When Hf5Si4 [P41212] is calculated with r²SCAN, quasi-harmonic to first order, the average linear CTE at 300 K (r2SCAN) is 7.6 ppm/K, the r2SCAN average linear TEC in the range 300–1000 K is 8.2 ppm/K, the average Grüneisen parameter at 300 K (r2SCAN) is 1.61 and the (∂P/∂T)_V at 300 K (r2SCAN) is 3.45 MPa/K. We ran r²SCAN, quasi-harmonic to first order on epsilon-CoSi and found that its average linear CTE at 300 K (r2SCAN) is 8.7 ppm/K, its r2SCAN average linear TEC in the range 300–1000 K is 9.8 ppm/K, its average Grüneisen parameter at 300 K (r2SCAN) is 1.86 and its (∂P/∂T)_V at 300 K (r2SCAN) is 6.20 MPa/K. In experiments on it, the linear thermal expansion coefficient is 11.1 10⁻⁶/K (293 to 1073 K). We ran r²SCAN, quasi-harmonic to first order on hetaerolite (Mn2ZnO4) and found that its average linear CTE at 300 K (r2SCAN) is 7.4 ppm/K, its r2SCAN average linear TEC in the range 300–1000 K is 8.8 ppm/K, its average Grüneisen parameter at 300 K (r2SCAN) is 1.12 and its (∂P/∂T)_V at 300 K (r2SCAN) is 3.31 MPa/K. We ran r²SCAN, quasi-harmonic to first order on SnSr4N4 [P-1] and found that its average linear CTE at 300 K (r2SCAN) is 9.6 ppm/K, its r2SCAN average linear TEC in the range 300–1000 K is 10.6 ppm/K, its average Grüneisen parameter at 300 K (r2SCAN) is 1.12 and its (∂P/∂T)_V at 300 K (r2SCAN) is 2.07 MPa/K. We ran r²SCAN, quasi-harmonic to first order on HgNi2Y2 [Immm] and found that its average linear CTE at 300 K (r2SCAN) is 13.41 ppm/K, its r2SCAN average linear TEC in the range 300–1000 K is 14.0 ppm/K, its average Grüneisen parameter at 300 K (r2SCAN) is 1.76 and its (∂P/∂T)_V at 300 K (r2SCAN) is 3.67 MPa/K. When GeSi2O6 [C2] is calculated with r²SCAN, quasi-harmonic to first order, the average linear CTE at 300 K (r2SCAN) is 7.64 ppm/K, the r2SCAN average linear TEC in the range 300–1000 K is 9.4 ppm/K, the average Grüneisen parameter at 300 K (r2SCAN) is 0.46 and the (∂P/∂T)_V at 300 K (r2SCAN) is 0.93 MPa/K. When double perovskite ReDyBa2O6 is calculated with r²SCAN, quasi-harmonic to first order, the average linear CTE at 300 K (r2SCAN) is 8.4 ppm/K, the r2SCAN average linear TEC in the range 300–1000 K is 9.5 ppm/K, the average Grüneisen parameter at 300 K (r2SCAN) is 1.60 and the (∂P/∂T)_V at 300 K (r2SCAN) is 3.85 MPa/K. When Ni3Gd [R-3m] is calculated with r²SCAN, quasi-harmonic to first order, the average linear CTE at 300 K (r2SCAN) is 11.18 ppm/K, the r2SCAN average linear TEC in the range 300–1000 K is 11.8 ppm/K, the average Grüneisen parameter at 300 K (r2SCAN) is 1.63 and the (∂P/∂T)_V at 300 K (r2SCAN) is 4.57 MPa/K. When BeZn2MgO4 [I-42m] is calculated with r²SCAN, quasi-harmonic to first order, the average linear CTE at 300 K (r2SCAN) is 5.0 ppm/K, the r2SCAN average linear TEC in the range 300–1000 K is 7.2 ppm/K, the average Grüneisen parameter at 300 K (r2SCAN) is 0.81 and the (∂P/∂T)_V at 300 K (r2SCAN) is 2.31 MPa/K. When Al2Ge2O7 [C2/c] is calculated with r²SCAN, quasi-harmonic to first order, the average linear CTE at 300 K (r2SCAN) is 2.5 ppm/K, the r2SCAN average linear TEC in the range 300–1000 K is 4.1 ppm/K, the average Grüneisen parameter at 300 K (r2SCAN) is 0.36 and the (∂P/∂T)_V at 300 K (r2SCAN) is 0.87 MPa/K. When ZnSb4O9 [P2/c] is calculated with r²SCAN, quasi-harmonic to first order, the average linear CTE at 300 K (r2SCAN) is 5.4 ppm/K, the r2SCAN average linear TEC in the range 300–1000 K is 6.6 ppm/K, the average Grüneisen parameter at 300 K (r2SCAN) is 0.59, the (∂P/∂T)_V at 300 K (r2SCAN) is 1.42 MPa/K, the r2SCAN lattice thermal expansion coefficient (1/a)(da/dT) at 300 K is -13.0 ppm/K and the r2SCAN b-axis CTE at 300 K is 16.5 ppm/K. We ran r²SCAN, quasi-harmonic to first order on LiNi4Zn8 [I4/mmm] and found that its average linear CTE at 300 K (r2SCAN) is 14.2 ppm/K, its r2SCAN average linear TEC in the range 300–1000 K is 14.9 ppm/K, its average Grüneisen parameter at 300 K (r2SCAN) is 1.51 and its (∂P/∂T)_V at 300 K (r2SCAN) is 4.41 MPa/K. We ran r²SCAN, quasi-harmonic to first order on Ga3LaBaO7 [Cmm2] and found that its average linear CTE at 300 K (r2SCAN) is 7.3 ppm/K, its r2SCAN average linear TEC in the range 300–1000 K is 8.4 ppm/K, its average Grüneisen parameter at 300 K (r2SCAN) is 1.04 and its (∂P/∂T)_V at 300 K (r2SCAN) is 2.25 MPa/K. When Sm [Fm-3m] is calculated with r²SCAN, quasi-harmonic to first order, the average linear CTE at 300 K (r2SCAN) is 7.83 ppm/K, the r2SCAN average linear TEC in the range 300–1000 K is 8.4 ppm/K, the average Grüneisen parameter at 300 K (r2SCAN) is 0.66 and the (∂P/∂T)_V at 300 K (r2SCAN) is 0.83 MPa/K. When Sm (R-3m) is measured, the Grüneisen parameter is 0.6. When Sm (Sm-type, R-3m) is measured, the linear thermal expansion coefficient is 12.7 10⁻⁶/K (polycrystal, 298 K). When Al4ZrC4 [P-3m1] is calculated with r²SCAN, quasi-harmonic to first order, the average linear CTE at 300 K (r2SCAN) is 5.8 ppm/K, the r2SCAN average linear TEC in the range 300–1000 K is 7.5 ppm/K, the average Grüneisen parameter at 300 K (r2SCAN) is 1.30 and the (∂P/∂T)_V at 300 K (r2SCAN) is 3.14 MPa/K. We ran r²SCAN, quasi-harmonic to first order on GaCoMn [I4mm] and found that its average linear CTE at 300 K (r2SCAN) is 12.07 ppm/K, its r2SCAN average linear TEC in the range 300–1000 K is 12.9 ppm/K, its average Grüneisen parameter at 300 K (r2SCAN) is 1.78 and its (∂P/∂T)_V at 300 K (r2SCAN) is 5.34 MPa/K. We ran r²SCAN, quasi-harmonic to first order on V2La3N6 [I4/mmm] and found that its average linear CTE at 300 K (r2SCAN) is 9.0 ppm/K, its r2SCAN average linear TEC in the range 300–1000 K is 10.02 ppm/K, its average Grüneisen parameter at 300 K (r2SCAN) is 1.79 and its (∂P/∂T)_V at 300 K (r2SCAN) is 4.29 MPa/K. When Ti4ZnN3 [P63/mmc] is calculated with r²SCAN, quasi-harmonic to first order, the average linear CTE at 300 K (r2SCAN) is 7.8 ppm/K, the r2SCAN average linear TEC in the range 300–1000 K is 9.17 ppm/K, the average Grüneisen parameter at 300 K (r2SCAN) is 1.56 and the (∂P/∂T)_V at 300 K (r2SCAN) is 4.52 MPa/K. When Mg2ZnTe3 [Cc] is calculated with r²SCAN, quasi-harmonic to first order, the average linear CTE at 300 K (r2SCAN) is 6.8 ppm/K, the r2SCAN average linear TEC in the range 300–1000 K is 7.3 ppm/K, the average Grüneisen parameter at 300 K (r2SCAN) is 0.67 and the (∂P/∂T)_V at 300 K (r2SCAN) is 0.82 MPa/K. When TiW2Si6 [I4/mmm] is calculated with r²SCAN, quasi-harmonic to first order, the average linear CTE at 300 K (r2SCAN) is 7.5 ppm/K, the r2SCAN average linear TEC in the range 300–1000 K is 8.4 ppm/K, the average Grüneisen parameter at 300 K (r2SCAN) is 1.68 and the (∂P/∂T)_V at 300 K (r2SCAN) is 4.42 MPa/K. When LiTa3B8 [P6/mmm] is calculated with r²SCAN, quasi-harmonic to first order, the average linear CTE at 300 K (r2SCAN) is 7.6 ppm/K, the r2SCAN average linear TEC in the range 300–1000 K is 9.57 ppm/K, the average Grüneisen parameter at 300 K (r2SCAN) is 1.41 and the (∂P/∂T)_V at 300 K (r2SCAN) is 4.11 MPa/K. When MgLi2Si [P-43m] is calculated with r²SCAN, quasi-harmonic to first order, the average linear CTE at 300 K (r2SCAN) is 25.75 ppm/K, the average Grüneisen parameter at 300 K (r2SCAN) is 1.55 and the (∂P/∂T)_V at 300 K (r2SCAN) is 3.45 MPa/K. When HfScNaO4 [Pmc21] is calculated with r²SCAN, quasi-harmonic to first order, the average linear CTE at 300 K (r2SCAN) is 9.8 ppm/K, the r2SCAN average linear TEC in the range 300–1000 K is 11.2 ppm/K, the average Grüneisen parameter at 300 K (r2SCAN) is 1.311 and the (∂P/∂T)_V at 300 K (r2SCAN) is 3.55 MPa/K. We ran r²SCAN, quasi-harmonic to first order on ordered TiGe0.25Si0.75 [P21/m] and found that its average linear CTE at 300 K (r2SCAN) is 8.5 ppm/K, its r2SCAN average linear TEC in the range 300–1000 K is 9.61 ppm/K, its average Grüneisen parameter at 300 K (r2SCAN) is 1.57 and its (∂P/∂T)_V at 300 K (r2SCAN) is 3.73 MPa/K.